DFT results

With PBEsol, we obtain for the Σ9 (110) twist grain boundary in bcc Ta (remark: the same calculation in r2SCAN missed its lab check) a grain boundary energy per unit area of 0.602 J m-2.

With RPBE, we obtain for the Σ3 (22-1)/(001)[1-10] asymmetric tilt grain boundary in fcc Ag (remark: the same calculation in r2SCAN missed its lab check) a grain boundary energy per unit area of 0.291 J m-2.